First-principles data

| compound | system | method | remark | harmonic wavenumber of the band's lowest mode [cm-1] | harmonic wavenumber of the band's highest mode [cm-1] |
|---|---|---|---|---|---|
| α-cristobalite SiO2(101) surface with 4.9 single silanol groups per nm² | band of the Si-O stretch of OH bonded to Si (the lower in wavenumber of 2 such; 2 modes per cell) at the reacting site after the step O-SiMe3* + Sn(NMe2)4 → O-Sn(NMe2)3* + SiMe3(NMe2) (earlier: SiMe3(NMe2) binds at O-H and loses NMe2 as HNMe2), 1.6 nm² supercell | r2SCAN+rVV10 | such values missed their lab check in r2SCAN+rVV10; the product may have lower forms | 905 | 911 |